formula; symmetry; system; functional; result
Ga3AlPN3; Pm; -; r2SCAN; lowest optical phonon at the zone centre (negative if imaginary) 100.9 cm⁻¹
solid hydrogen peroxide (HO); P41212; -; LDA; lowest optical phonon at the zone centre (negative if imaginary) 128.0 cm⁻¹
CaPdBi₂O₆; R3, #146; -; r2SCAN; "lowest optical phonon at the zone centre (negative if imaginary) 65.81 cm⁻¹; mean electronic relative permittivity 6.755; long-wavelength refractive index (mean over directions) 2.599"
Pb₃ZnSTe₃; Amm2, #38; -; r2SCAN; lowest optical phonon at the zone centre (negative if imaginary) 26.81 cm⁻¹
NbCd₃; Pm-3m, #221; -; r2SCAN; lowest optical phonon at the zone centre (negative if imaginary) 106.3 cm⁻¹
CaFe2O4-type SrIn₂O₄; -; biaxially strained by -1.6% in the (001) plane; r2SCAN; "lowest optical phonon at the zone centre (negative if imaginary) 74.58 cm⁻¹; mean electronic relative permittivity 4.152; long-wavelength refractive index (mean over directions) 2.038"
Ga₃AlSb₄; Amm2, #38; -; r2SCAN; lowest optical phonon at the zone centre (negative if imaginary) 45.74 cm⁻¹
SrThF₆; Fm-3m, #225; -; PBEsol; "lowest optical phonon at the zone centre (negative if imaginary) 31.53 cm⁻¹; mean electronic relative permittivity 1.873; long-wavelength refractive index (mean over directions) 1.369; birefringence (extraordinary less ordinary index) 0.000"